First-principles data

When a freestanding (110)-oriented HfO2 thin film 8 cation layers thick, cut from the ferroelectric orthorhombic Pca2_1 phase (polar axis c, at +1.5% biaxial strain, bare) is calculated with r2SCAN+rVV10 (remark: not checked against measurements), the mean bond length in cation layer 1 (counted from the surface, mean of both faces) is 2.066 Å, the mean bond length in cation layer 2 (counted from the surface, mean of both faces) is 2.137 Å, the mean bond length in cation layer 3 (counted from the surface, mean of both faces) is 2.136 Å and the mean bond length in cation layer 4 (counted from the surface, mean of both faces) is 2.142 Å.